When TiMoS₄ (space group Pm) is calculated with GFN1-xTB (tight binding), the volume is 17 Å³/atom.
When Pt₃NiSi₄ (space group Pmc2₁) (-1.5% isotropic strain within the (001) plane) is calculated with PBE, the volume is 14 Å³/atom.